First-principles data

We ran r²SCAN on an In atom (bonded to 5 O; to 4 O without the defect; 2.62 Å from the defect) at interstitial H (charge +1; as a hydroxyl; nearest metals Zn at 2.3 Å, Ga at 2.6 Å, In at 2.6 Å, In at 2.7 Å and Ga at 2.9 Å) in amorphous In-Ga-Zn-O (In:Ga:Zn = 2:3:1) (remark: not checked against measurements; a learned potential made the glass; without the cell's charged background, about 0.2 eV higher per unit of positive charge; with the core hole its sign may differ) and found that its In 1s binding energy shift in the initial-state approximation, relative to the In mean in the pristine film is 0.70 eV and its change in the atom's initial-state In 1s binding energy on introducing the defect is 0.35 eV. We ran r²SCAN on an In atom (bonded to 6 O; 3.37 Å from the defect) at an O vacancy (charge +2; the missing O was bonded to 3 In and 1 Zn; nearest metals In at 2.0 Å, Zn at 2.4 Å, In at 2.5 Å, In at 2.6 Å and Zn at 3.2 Å) in amorphous In-Zn oxide (In:Zn = 2:1) (remark: not checked against measurements; a learned potential made the glass; without the cell's charged background, about 0.2 eV higher per unit of positive charge; with the core hole its sign may differ) and found that its In 1s binding energy shift in the initial-state approximation, relative to the In mean in the pristine film is 0.05 eV and its change in the atom's initial-state In 1s binding energy on introducing the defect is 0.18 eV.